Compound  Case  Functional  Remark  Nearest surface Ru distance from adsorbate C [Å]  Nearest surface Ru distance from adsorbate O [Å]  Intra-adsorbate C–H bond length [Å]  Intra-adsorbate C–O bond length [Å]
HCO(ads) on Ru(0001) with an initial EtCp coverage of 1.3 per nm²  1.59 nm² cell  rev-vdW-DF2  an adsorbed state may be short-lived  1.97  2.16  1.11  1.28